First-principles data

Formula	Case	Functional	Remark	Electric quadrupole interaction constant C_Q(⁶⁷Zn) [MHz]
underdense amorphous InGaZnO₄ of density 5.24 g/cm³	Zn atom (bonded to 4 O; 3.35 Å from the defect) at interstitial H (charge -1; as a hydroxyl; nearest metals Zn at 2.4 Å, Ga at 2.6 Å, In at 2.6 Å, In at 2.7 Å and Ga at 2.9 Å)	LAK on r²SCAN geometries	such values missed their lab check; a learned potential made the glass; metals trap two of the electrons, and in HSE06 such forms are almost never as stable as charge +1	52.4